Simulation summary

Formula	Case	Functional	Remark	Wave number (harmonic) [cm-1]
Q³ α-cristobalite SiO$_2$(101) surface (4.9 SiOH nm⁻²)	band of the bend of OH bonded to Si (mixed with the Si-O stretch of OH bonded to Si; the higher in wavenumber of 2 such; one mode per cell) at the reacting site before the step O-HfCl3* + NH3 → O-HfCl2(NH2)* + HCl (earlier: HfCl4 binds at O-H and loses Cl as HCl), slab model with a cell area of 1.6 nm²	r2SCAN+rVV10	such values missed their lab check in r2SCAN+rVV10	911